interstitial H solute at the symmetric tilt grain boundary of C11b WSi2 with boundary plane (103) and tilt axis [010], one solute atom per 1.00 nm² by r²SCAN (remark: not checked against measurements) => segregation energy of the most favorable segregation site, with respect to an interstitial site in bulk WSi2 (negative for binding) -0.13 eV
fluorine interstitial at the coincident-site interface joining the tetragonal polymorph of WSi2(110) to the N-terminated TiN(111) face, one solute atom per 0.71 nm², matched at 4:9 surface cells, rotated by 0.2°, TiN strained by 1.2% and 0.4% by PBEsol (remark: not checked against measurements; an idealized interface, with no sites tried inside the TiN) => segregation energy of the most favorable segregation site, with respect to an interstitial site in bulk WSi2 (negative for binding) -5.76 eV
interstitial O atom at the 3C-SiC(111)/tetragonal WSi2(110) coincidence interface with Si termination on the SiC side, one solute atom per 0.71 nm², matched at 4:9 surface cells, rotated by 0.2°, SiC strained by -1.7% and -2.5% by RPBE (remark: not checked against measurements; an idealized interface, with no sites tried inside the SiC) => segregation energy of the most favorable segregation site, with respect to an interstitial site in bulk WSi2 (negative for binding) -4.17 eV